{"formula": "barium ferroniobate (Ba2FeNbO6)", "sg": "P4/mmm", "case": "-3% (001) biaxial strain", "xc": "LDA+U", "remark": "not the ground state", "magnetic moment per atom [μB per atom]": 0.49}
{"formula": "cobalt nickel fluoride (CoNiF4)", "sg": "Cmmm", "case": "+3.6% shear, axes [001] and [010]", "xc": "PBE", "magnetic moment per atom [μB per atom]": 0.17}
{"formula": "Fe2Co2PdPtMnNi", "sg": "R3m", "xc": "r2SCAN", "magnetic moment per atom [μB per atom]": 1.87}
{"formula": "LaFeS3", "sg": "R3m", "xc": "LDA", "magnetic moment per atom [μB per atom]": 0.00}
{"formula": "PbMn2GeO6", "sg": "P4mm", "xc": "LAK", "magnetic moment per atom [μB per atom]": 0.60}
{"formula": "K3Re2OBr10", "sg": "I4/mmm", "xc": "PBEsol", "magnetic moment per atom [μB per atom]": 0.19}
{"formula": "EuMnGaAl2", "sg": "Pnma", "xc": "PBE+U", "magnetic moment per atom [μB per atom]": 0.94}
{"formula": "Re2Se3Te", "sg": "P3m1", "xc": "PBE", "magnetic moment per atom [μB per atom]": 0.05}